Computed values

V_O near the SiO2/Si3N4 interface, in the amorphous Si3N4, 0.2 Å away from interface 1 | TASK (remark: one site in one model; one charge is only metastable; the glass itself may hold the carrier; the defect moves or rebonds away from this site; the same calculation in HSE06 missed its lab check) | +2/+1 trap level above the valence band edge of amorphous Si3N4 -0.16 eV | +2/0 trap level above the valence band edge of amorphous Si3N4 -0.64 eV